First-principles data

ordered Sr0.5Ca0.5ZnCl4 (space group I-4, #82)
functional: DFT-PBEsol
m_e*: 0.40 m₀

ZnK4Sb2 (space group R-3m, #166)
functional: SCAN+rVV10
atomic volume: 41.7 Å³ per atom

ordered FrCl0.25Br0.75 (space group Pm-3m, #221)
functional: r2SCAN+SOC
computed lowest direct band-gap energy E_dir: 4.218 eV

ordered AlAs0.2Sb0.8 (space group I-4m2, #119)
functional: DFT (LDA)
remark: doubtful: it includes the strain energy of another functional's geometry
E_form: -0.19 eV/atom

PtMoNb2 (space group Immm, #71)
functional: rev-vdW-DF2
DOS within ~0.4 eV of E_F: 1.080 states/eV per atom

Tl3OCl (space group C2/m)
functional: r2SCAN+rVV10
m_e*: 0.35 m₀

CuZnBaSi (space group R3m, #160)
functional: r2SCAN+SOC
DOS within ~0.2 eV of E_F: 0.574 states/eV per atom
mean magnitude of the group velocity on the Fermi surface: 4.332 10⁵ m/s

Al2Ga2NAs3 (space group Cm)
functional: DFT-HSE06
E_form: -0.43 eV/atom

Li8Cr (space group I4/mmm, #139), in the unit cell of CrAu8
functional: AM05
DOS within ~0.2 eV of E_F: 0.419 states/eV per atom
near-E_F spin polarization: -11.24 %
maximum site-projected spin moment: 3.967 Bohr magnetons

ordered Cd0.6Hg0.4S0.8Te0.2 (space group Imm2, #44), 4 GPa
functional: N12
computed lowest direct band-gap energy E_dir: 0.223 eV

ordered MgS0.5Se0.5 (space group R-3m, #166)
functional: PBEsol on HSE06 bands + SOC
direction-averaged μ_e at 300 K: 139.4 cm² V⁻¹ s⁻¹
in-plane (basal) electron mobility at 300 K: 140.3 cm² V⁻¹ s⁻¹
μ_e along c at 300 K: 137.6 cm² V⁻¹ s⁻¹
μ_h (300 K, directional average): 34.33 cm² V⁻¹ s⁻¹
300 K ab-plane hole mobility μ_h: 48.50 cm² V⁻¹ s⁻¹
mobility of holes in the c direction at 300 K: 6.001 cm² V⁻¹ s⁻¹

Sc3Cu3SeS5 (space group P31m, #157)
functional: DFT-PBEsol
remark: without LO-TO splitting
top zone-centre optical mode: 404 cm-1